DFT results

Pd₂B (space group Pnnm, no. 58), Ga_Pd center, 1 out of 16 | TM | near-Fermi-level density of states (DOS, window half-width ≈ 0.4 eV): 0.246 states/eV per atom
RuGaF6 (space group R-3), neutral Li interstitial, 32-atom cell | B3LYP | calculated widest DOS gap near the Fermi level EF: 1.511 eV | calculated highest occupied to lowest unoccupied eigenvalue gap: 0.400 eV | net spin magnetisation per cell: 3 μB | largest atomic spin magnetic moment: 0.573 μB
Al₃BP₂As₂ (space group R3m, no. 160), V_B (q = 0) center, simulation box of 32 atoms | HSE (remark: doubtful) | net spin magnetisation per cell: 0.251 μB | largest atomic spin magnetic moment: 0.030 μB
HfZrAsP (space group P6̄m2, no. 187), Cl_P center, 1 out of 8 | MACE-MPA-0 (machine-learned potential) | substitutional energy: 1.9 eV
Rb₂NiS₂(100) slab (space group Immm, no. 71), slab thickness = 10.3 Å | HISS | calculated bandgap: 0.9 eV
Ca2CoNi3P4 (space group P-4m2) | PBEsol+DMFT | largest lasting magnetic moment of any d shell in the paramagnetic regime: 0.483 μB | largest instantaneous d-shell moment m_inst: 1.470 μB
YNiGe₂(001) slab (space group Cmcm, no. 63), slab thickness = 4.1 Å | MACE-MPA-0 (machine-learned potential) | γ_surf: 1.0 J m⁻²
SrV4O10 (space group P-1), Pd substituting for V (site 2 of 4), 1 in 8 | GGA-PBEsol (remark: doubtful: the moment doesn't fit the electron count, so bands are partly filled on this k-mesh) | calculated widest DOS gap near the Fermi level EF: 0.765 eV | calculated highest occupied to lowest unoccupied eigenvalue gap: 0.000 eV
MnSbO₄ (space group P2/c, no. 13) | r²SCAN | magnetic moment: 0.7 μB/atom
Ba3MgO (space group Pm-3m), N substituting for O, 1 in 8 | r²SCAN | near-Fermi-level density of states (DOS, window half-width ≈ 0.4 eV): 0.859 states/eV per atom
Zr₈C₅N (space group Immm, no. 71) | PET-OMAD-S (machine-learned potential) | B0: 169 GPa
Ru₃IrS₈ (space group R3̄, no. 148) | HSE | near-Fermi-level density of states (DOS, window half-width ≈ 0.4 eV): 0.275 states/eV per atom
FeCo2Ga4 (space group I4/mmm) | GGA-PBEsol | spin polarization P close to the Fermi level: -3.05 % | largest atomic spin magnetic moment: 0.591 μB
TlMnVBr6 (space group P312), neutral Br vacancy, 27-atom cell | r²SCAN | near-Fermi-level density of states (DOS, window half-width ≈ 0.4 eV): 0.235 states/eV per atom | spin polarization P close to the Fermi level: 100 % | net spin magnetisation per cell: 22 μB | largest atomic spin magnetic moment: 4.587 μB
Zn₈S₃Te₅ (space group Pm, no. 6), V_Zn (q = 0) center (site 8 of 8), simulation box of 32 atoms | EV93 (remark: doubtful: the moment doesn't fit the electron count, so bands are partly filled on this k-mesh) | net spin magnetisation per cell: 0.556 μB | largest atomic spin magnetic moment: 0.153 μB
K2HfH4F2 (space group Amm2) | GGA-PBEsol | ΔEf: -1.4 eV atom⁻¹
Ca₂LaAlN (space group P2/m, no. 10), Fe_Al center, 1 out of 6 | HSE (remark: doubtful: the cell isn't fully relaxed) | near-Fermi-level density of states (DOS, window half-width ≈ 0.4 eV): 0.524 states/eV per atom | spin polarization P close to the Fermi level: 11.24 % | net spin magnetisation per cell: 2.65 μB | largest atomic spin magnetic moment: 3.236 μB
Pt₅GaP (space group P4/mmm, no. 123), Pb_Ga center, 1 out of 4 | r²SCAN | unit-cell parameter a: 3.929 Å | c: 6.985 Å | average nearest-neighbor distance at the 12-coordinate dopant site: 2.886 Å | ΔV/V (per-atom volumes): 2.240 %
NbGe₂ (space group P3₂12, no. 153), vanadium-on-Nb substitution, 1 out of 9 | PET-OMat-S (machine-learned potential) | substitutional energy: 0.7 eV
Sr4Ca4SiGe3 (space group I4mm) | DFT-LDA (remark: doubtful: the gap is so narrow that the bands may be inverted) | directionally averaged hole effective mass (harmonic mean): 0.313 m_e
Y3Ru2Zn (space group P4/mmm), (101) surface, 12.9 Å film | GGA-PBEsol | WF: 3.5 eV
Cs₂PbSn₂Te₄(010) slab (space group C2/m, no. 12), slab thickness = 4.4 Å | HSE | mean nearest-neighbor separation: 2.969 Å | geometric slab thickness excluding atomic radii: 3.985 Å | minimum atomic pair distance r_min: 2.732 Å
MoRu₃Al₂(110) slab (space group P4/mmm, no. 123), slab thickness = 6.3 Å | r²SCAN | γ_surf: 2.6 J m⁻²
hexagonal LiMnBO₃, V_O (q = 0) center (site 1 of 3), simulation box of 36 atoms | r2SCAN+rVV10 (remark: not the ground state) | net spin magnetisation per cell: 30 μB | largest atomic spin magnetic moment: 4.283 μB
MnPt2Se6 (space group C2/m), sheet, 2 layers | PBEsol+DMFT | largest lasting magnetic moment of any d shell in the paramagnetic regime: 3.406 μB | largest instantaneous d-shell moment m_inst: 3.612 μB
SnGe₂Si₂ (space group Imm2, no. 44), Ge_Sn (q = 0) center (site 2 of 2), simulation box of 30 atoms | r²SCAN | mean radial shift ⟨Δr⟩ of the defect's first neighbours (negative if inward): -0.133 Å | maximum host-atom displacement Δr_max: 0.136 Å
MgCd₂S₃(101̄0) slab (space group P3̄m1, no. 164), slab thickness = 9.8 Å | HSE | calculated bandgap: 1.5 eV
Zr₂S₃Se, 2D form | r2SCAN+D3(BJ)-ATM | ionisation energy: 6.5 eV
MnP-type NiSi (space group Pnma), (001) surface, 13.8 Å film | r²SCAN | near-Fermi-level density of states (DOS, window half-width ≈ 0.2 eV): 0.377 states/eV per atom
Ag₆InAl (space group R3̄, no. 148), In_Al (q = 0) center, supercell size: 32 atoms, reference: pure elements | r²SCAN | E_f: -0.2 eV
TiPdNiAl (space group F-43m), (110) surface, 12.8 Å film | rev-vdW-DF2 | WF: 4.5 eV
Cd₂Sn₂PSb₃ (space group C2, no. 5), V_Sn (q = 0) center, supercell size: 32 atoms, reference: pure elements | r²SCAN (remark: doubtful: it includes the strain energy of another functional's geometry) | E_f: 1.1 eV